{"compound": "the aqueous cleavage of the Si-O bond of Si(OH)3-OSi(OH)3 (a cluster model of SiO2) by acid hydrolysis with H3O⁺", "system": "4 further explicit waters, etchant at 1 mol/L, associative path", "method": "ωB97M-V/SMD//B3LYP-D4", "remark": "this method missed its lab check; probably too high, as the hydronium must stay beside the bond", "reactant-complex free energy at 25 °C, referenced to the free reactants [kJ mol⁻¹]": 12.4, "activation free energy from the separated reactants to the first transition state (Si–O bond formation) at 25 °C [kJ mol⁻¹]": 66.7, "free energy of intermediate 1 (adduct) at 25 °C with respect to the separated reactants [kJ mol⁻¹]": 60.8, "G_rel of intermediate 2 (adduct, 25 °C, reference: reactants at infinite separation) [kJ mol⁻¹]": 72.1, "Gibbs free energy change for forming the third intermediate (adduct) from the isolated reactants at 25 °C [kJ mol⁻¹]": 80.0, "Gibbs free energy of the fourth transition state (Si-O bond cleavage) relative to the separated reactants at 25 °C [kJ mol⁻¹]": 80.9}
{"compound": "monoclinic (P21/c) HfO2", "system": "clamped to the polar phase's (101) plane at +3% biaxial strain, in its own lowest orientation", "method": "r2SCAN+rVV10", "average Bader charge of Hf [e]": 2.72, "average Bader charge of O [e]": -1.36}
{"compound": "gaseous ZnCl(OSiH3)", "system": "name: chloro(siloxo)zinc", "method": "binary-encounter-Bethe (BEB) theory on Hartree-Fock orbitals with an ωB97M-V threshold", "remark": "not checked against measurements", "total electron ionization cross section at 12 eV [Å²]": 0.231, "total electron ionization cross section at 15 eV [Å²]": 1.38, "total electron ionization cross section at 20 eV [Å²]": 3.90, "total electron ionization cross section at 30 eV [Å²]": 7.35, "total electron ionization cross section at 50 eV [Å²]": 10.2, "total electron ionization cross section at 70 eV [Å²]": 10.9}
{"compound": "gaseous MnBr(CO)2", "system": "name: bromodicarbonylmanganese", "method": "ωB97M-V//ωB97X-D3(BJ)", "ground-state 2S + 1 value": 5}
{"compound": "coincidence interface of Rh(111) with Al-terminated α-Al2O3(0001)", "system": "3:1 lattice match, 30° rotation, strains of -2.2% and -2.2% in Al₂O₃", "method": "RPBE", "remark": "the same calculation in r2SCAN missed its lab check; an idealized interface", "W_adh [J m⁻²]": 0.71}
{"compound": "gaseous SiI3OCH(CH3)2", "system": "partial pressure 10 Pa in 100 Pa of N₂", "method": "unimolecular rate theory on r2SCAN-D4//PBE0-D3(BJ)", "remark": "the same calculation in ωB97M-V missed its lab check on main-group rates", "decadic logarithm of the overall unimolecular decomposition rate by single-step reactions, in s⁻¹, at 100 °C": -13.6, "decadic logarithm of the overall unimolecular decomposition rate by single-step reactions, in s⁻¹, at 200 °C": -7.8, "decadic logarithm of the overall unimolecular decomposition rate by single-step reactions, in s⁻¹, at 300 °C": -3.9, "decadic logarithm of the overall unimolecular decomposition rate by single-step reactions, in s⁻¹, at 400 °C": -1.2, "onset temperature of one-step unimolecular decomposition, criterion k_tot = 0.01 s⁻¹ [°C]": 365}
{"compound": "gaseous CF2=C=CF2", "system": "name: tetrafluoroallene", "method": "PBE0-D3(BJ)//ωB97X-D3(BJ)", "remark": "this method's mean absolute error is over its lab check's limit", "adiabatic electron affinity [eV]": 0.61}
{"compound": "amorphous 2:3:1 indium-gallium-zinc oxide", "system": "O atom (bonded to 3 Ga; 2.63 Å from the defect) at an O vacancy holding one H (charge +1; as H on metal; the missing O was bonded to 1 In and 2 Ga; nearest metals Ga at 2.0 Å, In at 2.0 Å, Ga at 2.4 Å, Ga at 3.5 Å and Zn at 3.5 Å)", "method": "DFT-r2SCAN", "remark": "such values missed their lab check; a learned potential made the glass", "NQCC C_Q for ¹⁷O [MHz]": 5.54, "asymmetry ηQ of the quadrupole coupling tensor": 0.38}
{"compound": "dissociation of adsorbed Al(CH₃)₂ClF into Al(CH₃)₂F* and Cl* on Al-terminated RuAl(100)", "method": "harmonic transition-state theory on rev-vdW-DF2", "remark": "this method missed its lab check on barriers", "log10 kf(200 °C) in s⁻¹": 10.4, "log10 kf(300 °C) in s⁻¹": 10.5, "log10 kf(400 °C) in s⁻¹": 10.6, "300 °C reverse rate constant per site at unit coverages, log10(k/s⁻¹)": 11.1}
{"compound": "H₂O on Ir(211)", "method": "r2SCAN+rVV10//rev-vdW-DF2", "remark": "the same calculation in rev-vdW-DF2 missed its lab check", "binding energy to the surface (negative if bound) [eV]": -0.90}
{"compound": "cubic Y₂O₃", "system": "Cd(Y) center, at the 8a Wyckoff position with 6 O nearest neighbours, average distance 2.28 Å", "method": "DD-RSH-CAM", "remark": "the carriers may be the host's own; a charge may not be stable; the host's gap may be too wide; this method missed its lab check", "(-1/-3) charge transition level above the VBM [eV]": 6.51, "(-1/-3) charge transition level below the CBM [eV]": 0.57}
{"compound": "interstitial H in amorphous In-Ga-Zn oxide (In:Ga:Zn = 2:1:3)", "system": "162-atom sample no. 7", "method": "HSE06 (relaxed in HSE06)", "remark": "a learned potential made the glass; not checked against measurements; the RPA puts such levels lower in energy", "charge transition level ε(+1/-1) below the CBM using the lowest-energy site of each charge state (-1 state restricted to the hydride) [eV]": -0.78, "CTL (+1/-1) depth from the CBM, most stable site at each charge [eV]": -0.13}